Computed values

## Ti<sub>5</sub>Ge<sub>3</sub>Se (P6<sub>3</sub>/mcm)
LDA results
D(E) averaged from about 0.4 eV below to about 0.4 eV above E<sub>F</sub>: 0.626 states/eV per atom

## Zn<sub>2</sub>Hg<sub>2</sub>MgSe<sub>5</sub> (R3m)
HSE06 results
calculated band gap: 0.88 eV

## Co7Al (Fm-3m), +2.25% biaxial strain in the (001) plane, other dimensions held
AM05 results
calculated band gap: 0.00 eV

## K<sub>2</sub>CAs<sub>2</sub> (I4/mmm)
PBEsol results
remark: doubtful
lattice constant c: 9.331 Å

## VCsCl<sub>6</sub> (F-43m)
HISS results
aggregate shear-wave velocity V<sub>S</sub>: 0.774 km s⁻¹
Debye characteristic temperature from elastic data: 79.72 K

## AuCaP (P-6m2)
PET-OMat-S (machine-learned potential) results
elastic constant C<sub>44</sub>: 26.65 GPa
VRH Poisson's ratio: 0.302
polycrystalline longitudinal sound velocity: 4.025 km s⁻¹
aggregate shear-wave velocity V<sub>S</sub>: 2.143 km s⁻¹
Debye characteristic temperature from elastic data: 257.4 K

## Ti<sub>2</sub>ZrBa<sub>3</sub>O<sub>9</sub> (Amm2), 6 GPa
r2SCAN results
lattice parameter along the a axis: 4.045 Å
b-axis lattice constant: 5.679 Å
lattice constant c: 17.04 Å
volumetric mass density: 6.305 g/cc
mean nearest-neighbor separation: 2.137 Å
shortest Zr–neighbor distance in the first coordination shell: 2.022 Å

## Pt<sub>3</sub>Pd<sub>3</sub>Nb<sub>2</sub> (Pmmm)
PBEsol results
atomic volume: 15.2 Å3/atom